Simulation summary

InAlNi2 (space group Pmma), shear strain of +1.2% between the [010] and [100] directions
functional: DFT-HSE06
density of states within about 0.4 eV of the Fermi energy: 0.323 states/eV per atom
strain energy per atom: 0.341 meV per atom
shearing stress: 0.578 GPa

Ru5Ag4 (space group I4/mmm)
functional: DFT (LDA)
density of states within about 0.2 eV of the Fermi energy: 0.901 states/eV per atom

PtW8 (space group I4/mmm), at 12 GPa
functional: EAM (force field)
volume: 15 Å³ per atom

Al2Ca2Te5 (space group P-3m1)
functional: MACE-MPA-0+D3(BJ) (machine-learned potential)
E_f: -0.9 eV/atom

Au5Ta (space group P4/mmm), +1.5% [100] uniaxial strain
functional: DFT (LDA)
volume: 17 Å³ per atom

NbTaZr2Ge2 (space group Immm)
functional: DFT-r2SCAN
E_f: -0.8 eV/atom

In5N2P2Sb (space group R3m), at 2 GPa
functional: DFT-HSE06
computed band gap E_g: 0.0 eV

PbGeP2 (space group I-42d)
functional: DFT-PBEsol
density of states within about 0.2 eV of the Fermi energy: 0.043 states/eV per atom